Task: estimate the a learned potential, quasi-harmonic to first order, on a structure that the potential relaxed and DFT didn't result for AlSiCN in P3m1.
Answer: orientationally averaged coefficient of linear thermal expansion α at 300 K from a machine-learned interatomic potential 2.7 10⁻⁶/K, average coefficient of linear thermal expansion between 300 and 1000 K from a machine-learned interatomic potential 4.5 10⁻⁶/K, MLIP-predicted mode-averaged Gruneisen parameter at T = 300 K 0.75, thermal pressure coefficient αK_T at 300 K (MLIP) 1.69 MPa/K, a-axis CTE at 300 K (MLIP) 2.7 10⁻⁶/K and linear thermal expansion coefficient along the b axis at 300 K from a machine-learned potential 2.7 10⁻⁶/K